First-principles data

According to r2SCAN meta-GGA, SnSb11 (space group P3m1) has a density of states within about 0.4 eV of the Fermi level of 0.235 states/eV per atom.
According to DFT (PBEsol), the (11-20) surface of Mn2Rh3Ge (space group P-3m1) (8.5 Å film) has a work function of 4.78 eV.